Simulation summary

Crystal  Space group  System  Functional  Result
cobalt aluminide  No. 8  (010) biaxial strain, ε = -2%  PBEsol  density of states within about 0.2 eV of the Fermi level 0.837 states/eV per atom; spin polarisation near the Fermi level -18.29 %; largest spin moment on one atom 0.353 μB; mean in-plane stress, positive in tension -6.171 GPa
WReSe3Te  P3m1  at 6 GPa  r²SCAN+rVV10  density of states within about 0.2 eV of the Fermi level 0.513 states/eV per atom